Computed values

* reduced-density amorphous InGaZnO4 (ρ = 5.24 g cm⁻³), Ga atom (neighbours O at 1.84, 1.85 and 1.85 Å; nearest metal Ga at 2.77 Å; 1.82 Å from the defect) at an O vacancy (charge +1; the missing O was bonded to 2 Ga and 1 Zn; nearest metals Ga at 1.6 Å, Ga at 1.8 Å, Zn at 2.0 Å, Zn at 3.1 Å and Ga at 3.7 Å): HSE06 on r2SCAN geometries (remark: a learned potential made the glass; this form is never the stable one in HSE06) net s spin on the atom (in its PAW sphere) 0.034 electrons, net p spin on the atom (in its PAW sphere) 0.070 electrons, net d spin on the atom (in its PAW sphere) 0.021 electrons